DFT results

r2SCAN gives interstitial carbon close to the interface of SiO2 with the (11-20) face of 4H-SiC (0.9 Å into the 4H-SiC from interface 1, bonded to 1 C + 2 Si at charge +2, bonded to 1 C + 3 Si at charge -2) (remark: one site in one model; one charge is only metastable; a lower state of another sort isn't counted; not converged with the cell's size; the same calculation in HSE06 missed its lab check) a defect level (-1/-2) above EV of 4H-SiC of 3.05 eV.